| compound | case | functional | remark | Ru 3d5/2 CLS relative to the substrate component [eV] |
|---|---|---|---|---|
| bare, unpassivated (110) RuAl | surface Ru atom (bonded to 6 Al and 4 Ru, and to Cl of the adsorbate; 0.2 Å above the adsorbate-free surface's top heavy atom; one of 3 alike) beside intact adsorbed SnCl4, adsorbed at a surface density of 1.00 × 10¹⁴ per cm² | RPBE ΔSCF on r2SCAN+rVV10 geometries | its lab check passed, but had no case like this; partly dissociated, with a bond stretched by over 18%; at best metastable, as a reacted form is lower | 0.16 |